Calculated properties

- Co at the (10-11)[1-210] symmetric tilt grain boundary in hcp Ru, substituting for Ru, 2.53 solute atoms per nm²: DFT-r2SCAN (remark: the functionals differ on the solute's moment) magnetic moment of the Co solute 1.43 μB